Calculated properties

* Mn0.233Zn0.767Ni (Pm-3m), random-alloy phase: DFT-r2SCAN (remark: The cell didn't keep the structure that is given, since it was strained by 9%, so its values are those of a distorted form) average Mn–Ni bond length 2.50 Å, average Zn–Ni bond length 2.49 Å